Calculated properties

- hexagonal Y4InGaN2 [P-6m2, #187]: r²SCAN density of states within about 0.2 eV of the Fermi level 0.504 states/eV per atom, shear modulus (Hill average) 56.00 GPa, Young's modulus (Hill average) 139.9 GPa, elastic constant C11 165.1 GPa, elastic constant C12 54.00 GPa, elastic constant C13 58.63 GPa
- cubic WNi4Al [F-43m, #216], fixed WMn4Al cell: vdW-DF-cx density of states within about 0.2 eV of the Fermi level 1.113 states/eV per atom, spin polarisation near the Fermi level -1.32 %